DFT results

Formula & Method & C–O bond length in the adsorbate [Å] \\
\hline
Ru(0001) with adsorbed Ru(C$_2$H$_5$)(CO)$_2$ & rev-vdW-DF2 & 1.19 \\